DFT results

ScCu2GaO4 (P-3m1, No. 164) | DFT (PBE) | Voigt–Reuss–Hill shear modulus 49.83 GPa | Hill Young's modulus E_H 133.6 GPa | single-crystal elastic constant C11 200.4 GPa | single-crystal elastic constant C12 74.16 GPa | single-crystal elastic constant C13 94.55 GPa
Ga7SbAs8 (Pm, No. 6) | MACE-MPA-0 (machine-learned potential) | Voigt–Reuss–Hill shear modulus 20.62 GPa | Hill Young's modulus E_H 54.57 GPa | ν_VRH 0.323 | speed of sound (longitudinal, polycrystalline) 3.929 km s⁻¹ | v_t (polycrystal) 2.009 km s⁻¹ | θ_D from the mean sound velocity 230.5 K